Relaxed structures from a DFT study of Na on Mg's site next to Ti on Mg's site in MgO (Fm-3m)

They can include metastable forms, forms that only their symmetry keeps from distorting, and reference structures, such as a clean host or a free molecule. Many lattices were held, and may come from another functional. Learned potentials proposed many of the starting structures, and made any amorphous part.

A supercell with the defect (78 Mg, 1 Na, 80 O and 1 Ti atoms, charge -1, net moment 2 μB), relaxed in HSE06:
160
Lattice="4.2038 8.4076 -8.4076 8.4076 8.4076 4.2038 8.4076 -8.4076 4.2038" pbc="T T T"
Mg 4.203 8.39 -8.391
Na 4.214 6.315 -6.306
O 6.423 6.305 -6.304
Mg 6.289 8.39 -6.305
O 10.509 12.61 -4.301
O 8.408 2.102 -4.204
Mg 10.513 2.1 -4.201
Mg 4.201 4.22 -4.206
O 6.31 4.201 -4.197
Mg 8.406 4.207 -4.205
O 10.509 4.206 -4.201
Mg 6.288 6.304 -4.22
O 8.421 6.306 -4.19
Mg 10.509 6.306 -4.202
O 12.607 6.307 -4.199
O 6.308 8.41 -4.202
Mg 8.407 8.404 -4.21
O 10.511 8.405 -4.206
O 8.409 10.51 -4.204
Mg 10.514 10.516 -4.213
Mg 12.61 12.628 -4.201
O 4.202 6.304 -4.088
Mg 6.302 0.006 -2.103
O 8.391 0.015 -2.104
Mg 10.527 -0.006 -2.103
O 12.611 0.117 -2.101
O 2.102 2.093 -2.09
Mg 4.201 2.103 -2.099
O 6.305 2.103 -2.102
Mg 8.408 2.101 -2.104
O 10.497 2.116 -2.102
Mg 12.612 2.116 -2.102
O 14.726 2.114 -2.102
O 4.21 4.192 -2.077
Mg 6.302 4.207 -2.102
O 8.407 4.204 -2.101
Mg 10.506 4.204 -2.103
O 12.611 4.209 -2.103
Mg 14.717 4.204 -2.104
O 6.317 6.307 -2.089
Mg 8.403 6.306 -2.104
O 10.512 6.306 -2.099
Mg 12.612 6.306 -2.102
O 14.712 6.307 -2.106
O 8.404 8.406 -2.102
Mg 10.506 8.4 -2.103
O 12.614 8.401 -2.102
Mg 14.721 8.406 -2.102
Mg 8.394 10.497 -2.105
O 10.497 10.464 -2.103
Mg 12.628 10.482 -2.102
O 14.729 10.493 -2.101
O 12.649 12.493 -2.101
Ti 10.528 12.629 -2.102
Mg 14.708 12.629 -2.101
Mg 6.305 -2.103 0.001
O 8.395 -2.103 0.009
Mg 10.526 -2.104 -0.004
O 2.104 -0.002 0
Mg 4.202 -0.005 0.005
O 6.307 -0.002 -0.003
Mg 8.412 -0.003 -0.004
O 10.507 0.004 0.005
Mg 12.61 -0.017 -0.017
Mg 2.098 2.096 0.006
O 4.205 2.097 0
Mg 6.307 2.098 -0.003
O 8.409 2.099 -0.004
Mg 10.514 2.1 -0.003
O 12.612 2.116 0.011
Mg 14.709 2.101 -0.006
Mg 4.204 4.2 0.001
O 6.309 4.202 -0.004
Mg 8.412 4.2 -0.005
O 10.514 4.206 -0.004
Mg 12.612 4.204 0.001
O 14.711 4.205 -0.005
Mg 16.823 4.207 -0.01
Mg 6.307 6.309 -0.004
O 8.412 6.307 -0.005
Mg 10.513 6.306 0.001
O 12.615 6.306 -0.003
Mg 14.713 6.305 -0.005
O 16.804 6.305 -0.014
Mg 18.935 6.303 0.002
Mg 8.409 8.411 -0.001
O 10.511 8.405 0.001
Mg 12.61 8.407 0.005
O 14.712 8.406 -0.001
Mg 16.82 8.406 0.001
O 18.915 8.412 -0.006
Mg 10.513 10.516 0.008
O 12.611 10.496 0.012
Mg 14.712 10.513 -0.002
O 10.508 -4.206 0.096
Mg 6.306 -4.207 2.104
O 8.398 -4.203 2.111
Mg 10.512 -4.201 2.122
Mg 4.219 -2.101 2.103
O 6.308 -2.102 2.104
Mg 8.409 -2.102 2.101
O 10.495 -2.093 2.127
Mg 12.609 -2.102 2.118
O 4.218 0.011 2.103
Mg 6.308 0.003 2.099
O 8.407 0 2.1
Mg 10.513 -0.001 2.102
O 12.611 0.013 2.115
Mg 14.706 -0.005 2.098
Mg 4.205 2.1 2.099
O 6.308 2.095 2.089
Mg 8.41 2.104 2.098
O 10.511 2.102 2.102
Mg 12.61 2.1 2.1
O 14.711 2.099 2.101
O 4.199 4.204 2.089
Mg 6.312 4.207 2.081
O 8.418 4.192 2.076
Mg 10.508 4.207 2.102
O 12.613 4.204 2.102
Mg 14.705 4.2 2.1
O 16.77 4.191 2.099
O 6.296 6.314 2.075
Mg 8.41 6.305 2.085
O 10.525 6.306 2.089
Mg 12.61 6.307 2.105
O 14.709 6.307 2.097
Mg 16.789 6.322 2.099
O 18.799 6.343 2.101
O 8.409 8.42 2.088
Mg 10.506 8.403 2.107
O 12.613 8.407 2.104
O 8.407 6.303 4.088
O 8.407 -6.293 4.194
Mg 8.405 -4.204 4.202
O 10.507 -4.202 4.208
Mg 10.507 -2.098 4.206
O 12.609 -2.099 4.205
Mg 8.407 0 4.199
O 10.509 0.002 4.207
Mg 12.612 0.005 4.204
O 14.714 0.006 4.201
O 8.408 2.09 4.192
Mg 10.508 2.106 4.206
O 12.613 2.104 4.204
Mg 14.713 2.104 4.204
O 16.816 2.105 4.202
O 10.515 4.201 4.198
Mg 12.61 4.207 4.208
O 14.712 4.202 4.206
Mg 16.822 4.207 4.21
Mg 10.493 6.303 4.221
O 12.626 6.305 4.193
Mg 12.617 -2.102 6.303
O 12.614 0 6.304
Mg 14.719 -0.002 6.305
Mg 12.613 2.102 6.307
O 14.714 2.1 6.304
Mg 16.817 2.101 6.31
O 12.626 4.191 6.308
